hexagonal SnKP (space group P6<sub>3</sub>mc) by PBEsol → hole effective mass (harmonic mean over directions) 0.382 m0, Voigt–Reuss–Hill shear modulus 20.03 GPa, Hill Young's modulus E<sub>H</sub> 49.54 GPa, elastic stiffness coefficient c<sub>11</sub> 67.87 GPa, elastic stiffness coefficient c<sub>12</sub> 20.23 GPa